Formula	System	Method	Remark	Result
Si(100)-(2×1):H with one H on each dimer atom	etch step (*Ge)2(*GeH)SiH + F2(g) → (*Ge)(*GeH)SiHF + *GeF (F2 breaking the Si-Ge back bond; Ge in place of three of the site's Si neighbours), A = 1.18 nm² per surface cell	ωB97M-V//r2SCAN+rVV10	not checked against measurements	product energy with respect to the separated reactants -6.34 eV
loss of one H atom from adsorbed BHCl2 to the Ir(111) surface, leaving BCl2* and H*	-	r2SCAN+rVV10//rev-vdW-DF2	not checked against measurements	surface reaction energy ΔE, each adsorbate in its own cell -0.72 eV
bare Co(0001)	reaction [C5H7O2]* + Ru(tmm)(CO)3 → [C5H7O2]Ru(tmm)(CO)2* + CO (Ru(tmm)(CO)3 = tricarbonyl(trimethylenemethane)ruthenium) at a full inhibitor layer of acetylacetone (enol) (bound by Hacac → C5H7O2* + ½ H2; 2.7 per nm²), 1.47 nm² cell	rev-vdW-DF2//r2SCAN+rVV10	not checked against measurements; the separated products may be too high	net reaction energy with reactants and products at infinite separation 1.45 eV
dissociation of adsorbed AlH(CH3)Cl into adsorbed Al(CH3)Cl and an adsorbed H atom on Al-terminated γ-TiAl(110)	-	rev-vdW-DF2	this method puts whole depositions too far uphill	surface reaction energy ΔE, each adsorbate in its own cell -0.50 eV
buckled-dimer p(2×2) phase of the clean Si0.5Ge0.5 (100) face	reaction B2H6 → B2H5* + H*, slab cell with a surface area of 1.22 nm²	optB88-vdW//r2SCAN+rVV10	not checked against measurements; one random arrangement of the alloy; other bonds change too	final-state energy with products adsorbed, relative to reactants at infinite separation -1.13 eV
loss of one H atom from adsorbed CHNH to the Ru(10-11) surface, leaving CNH* and H*	-	RPBE//rev-vdW-DF2	not checked against measurements	surface reaction energy ΔE, each adsorbate in its own cell -0.02 eV
surface reaction WF2* + H* → WF* + HF* on the Si-terminated (112) surface of tetragonal WSi2	-	RPBE//rev-vdW-DF2	this method puts whole depositions too far uphill	surface reaction energy ΔE, each adsorbate in its own cell 0.64 eV
SiClN(CH3)2* → SiN(CH3)2* + Cl* on Si/Ti-terminated Ti5Si3(0001)	-	r2SCAN+rVV10//rev-vdW-DF2	not checked against measurements; run without spin, with rev-vdW-DF2's change with spin added; the program warned about an electronic state	surface reaction energy ΔE, each adsorbate in its own cell -0.95 eV
reaction ScCp2* + AlH(CH3)2Cl* → Sc(CH3)Cp2* + AlH(CH3)Cl* on Al/Sc-terminated Al3Sc(111)	-	optB88-vdW//rev-vdW-DF2	this method puts whole depositions too far uphill	surface reaction energy ΔE, each adsorbate in its own cell 0.28 eV
wurtzite-structured ZnO(10-10) with no adsorbates	reaction MoO2Cl* → MoO2* + Cl* (further dissociation; following MoO2Cl2 → MoO2Cl* + Cl*; the grafted Mo is bonded to two O of the surface), lateral cell area of 1.34 nm²	HSE06-D3(BJ)//r2SCAN+rVV10	not checked against measurements	net energy change on reaction, ΔE 0.10 eV; reaction energy to the product at the most stable site found -0.65 eV
surface reaction C2H5* + O* ⟶ CH3CH* + OH* on the Rh(211) slab	-	rev-vdW-DF2	not checked against measurements	surface reaction energy ΔE, each adsorbate in its own cell -0.32 eV
reaction Rh(Cp)* + H* → Rh* + CpH* on Al/Rh-terminated RhAl(110)	-	RPBE//rev-vdW-DF2	this method puts whole depositions too far uphill	surface reaction energy ΔE, each adsorbate in its own cell 1.08 eV
a-Al2O3 (7.2 OH/nm²)	reaction [C2H3O2]* + Mo(C6H6)2 → [C2H3O2]Mo(C6H6)* + C6H6 at a full inhibitor layer of acetic acid (bound by AcOH + OH* → C2H3O2* + H2O; 5.4 per nm²), less one molecule per cell,, slab cell with a surface area of 1.11 nm²	r2SCAN+rVV10	not checked against measurements; a structure isn't fully relaxed; one patch of a glass that a learned potential made; the reference layer relaxed to a lower form; the slab has a lower form	net reaction energy with reactants and products at infinite separation 1.08 eV
clean (111) surface of copper	reaction Hf(MeCp)2Me(OMe) → Hf(MeCp)2(OMe)* + Me* (Hf(MeCp)2Me(OMe) = methoxo(methyl)bis(methylcyclopentadienyl)hafnium) at a full inhibitor layer of butylphosphonic acid (bound by BuPO3H2 → PC4H10O3* + ½ H2; 5.4 per nm²), slab cell with a surface area of 1.48 nm²	rev-vdW-DF2//r2SCAN+rVV10	not checked against measurements; a product has no bond to the surface, and might desorb; a surface atom is drawn up, over an unknown barrier; the inhibitors move aside, over an unknown barrier	final-state energy with products adsorbed, relative to reactants at infinite separation 2.10 eV
amorphous SiO2 with 4.1 OH per nm², carrying the product of O-H* + Ru(EtCp)(dmpd) → O-Ru(EtCp)* + Hdmpd	reaction Ru(EtCp)* + H2 → RuH* + EtCpH, slab cell with a surface area of 1.45 nm²	optB88-vdW//r2SCAN+rVV10	not checked against measurements; a structure isn't fully relaxed; one patch of a glass that a learned potential made; the precursor's own reaction is doubtful; the reference surface isn't in its lowest form; the reference surface relaxed to a lower form; the slab has a lower form	net reaction energy with reactants and products at infinite separation 3.93 eV; product desorption energy 3.94 eV
TiN (100), bare	reaction C6H6 → C6H5* + H* (by C-H scission, with the H going to the surface's N), slab cell with a surface area of 1.16 nm²	optB88-vdW//r2SCAN+rVV10	not checked against measurements; its electronic state is in doubt	final-state energy with products adsorbed, relative to reactants at infinite separation 0.68 eV
*SiIN(CH3)2 → *SiN(CH3)2 + *I on Mo3Si(110) (Si-terminated)	-	rev-vdW-DF2	not checked against measurements	surface reaction energy ΔE, each adsorbate in its own cell -0.04 eV
a-TiO2 (4.1 OH/nm²)	reaction O-H* + MoO2Cl2 → O-MoO2Cl* + HCl at a full inhibitor layer of trimethoxy(propyl)silane (bound by Si(nPr)(OMe)3 + H* → SiC5H13O2* + CH4O; 2.0 per nm²), slab cell with a surface area of 1.46 nm²	HSE06-D3(BJ)//r2SCAN+rVV10	not checked against measurements; one patch of a glass that a learned potential made	net reaction energy with reactants and products at infinite separation -0.56 eV
reaction Ta(N(CH3)2)2* + H* → Ta(N(CH3)2)* + HN(CH3)2* on Si-terminated TaSi2(10-12)	-	rev-vdW-DF2	this method puts whole depositions too far uphill	surface reaction energy ΔE, each adsorbate in its own cell 0.39 eV
TiF4* + H* reaction yielding TiF3* + HF* on the Si-terminated (021) face of TiSi2 in the C49 structure (axis convention a < c < b)	-	optB88-vdW//rev-vdW-DF2	this method puts whole depositions too far uphill; the surface itself rearranges	surface reaction energy ΔE, each adsorbate in its own cell 0.60 eV
scission of surface-bound SiI2CH2CHCH2 into surface-bound CH2CHCH2 and SiI2 on the Co/Si termination of CoSi(100)	-	RPBE//rev-vdW-DF2	not checked against measurements; a pose with a barely broken bond is lower	surface reaction energy ΔE, each adsorbate in its own cell -0.18 eV
NH2* → NH* + H* on Al/Co-terminated CoAl(110)	-	rev-vdW-DF2	not checked against measurements	surface reaction energy ΔE, each adsorbate in its own cell -0.62 eV
hydroxylated hexagonal La2O3(0001), with 10.0 OH per nm²	reaction OH* + MeSO3H → O3SMe* + H2O (surface group's replacement), 1.20 nm² cell	HSE06-D3(BJ)//r2SCAN+rVV10	not checked against measurements; the product isn't quite the equation's	net reaction energy including product desorption, from separated reactants to separated products -1.85 eV; reaction energy excluding product desorption (separated reactants to adsorbed products) -2.03 eV; E_des of the gaseous product 0.18 eV
CH2CCHCCH* → CH2CCHCC* + H* on Al/Ni-terminated NiAl(110)	-	r2SCAN+rVV10//rev-vdW-DF2	not checked against measurements	surface reaction energy ΔE, each adsorbate in its own cell 0.12 eV